First-principles data

[PBE+D3(BJ)] ordered InGa0.5Al0.5S3 (space group R3): electron effective mass = 0.10 m_e
[DFT-r2SCAN] calcium carbonate (space group Pnma), under biaxial strain of +2.4% in the (001) plane: electron effective mass = 1.40 m_e